First-principles data

Q: What does PET-OMat-S (machine-learned potential) give for MoCrMg2N4 [#187] ((1+1) SL)?
A: The bulk modulus B is 230 GPa.

Q: What does PET-OMAD-S (machine-learned potential) give for KAlSb [C2/m]?
A: The bulk modulus B is 24 GPa.

Task: estimate the EAM (force field) result for Au2Ag2Pd [#59] ((2+2) SL).
Answer: bulk modulus B 133 GPa

Q: What does Stillinger-Weber (force field) give for ZnCdSe2 [R3m] (2 + 2 superlattice)?
A: The bulk modulus B is 60 GPa.

Q: What does PET-OMat-S (machine-learned potential) give for Ni3CoS4 [#215]?
A: The bulk modulus B is 42 GPa.

Task: estimate the PBEsol result for GaAl2WTiHf [#8] ((1+1) SL).
Answer: bulk modulus B 151 GPa

Q: What does r2SCAN give for NiCoIr2Sc4 [#166] ((1+1) SL)?
A: The bulk modulus B is 150 GPa.

Task: estimate the LDA result for Co2LiSi [#225].
Answer: bulk modulus B 205 GPa

Q: What does PBEsol give for lime (CaO)?
A: The bulk modulus B is 116 GPa.
As measured, CaO (Fm-3m) has a bulk modulus of 113 GPa (lime, 298 K).

Task: estimate the SevenNet-0 (machine-learned potential) result for ordered Rb0.5K0.5O [#39] ((1+1) SL).
Answer: bulk modulus B 32 GPa

Task: estimate the MACE-MPA-0 (machine-learned potential) result for Pt2Ir2PdV [#8] ((2+2) SL).
Answer: bulk modulus B 263 GPa

Task: estimate the SevenNet-l3i5 (machine-learned potential) result for Lu2La2SiGeO [#107] ((1+1) SL).
Answer: bulk modulus B 93 GPa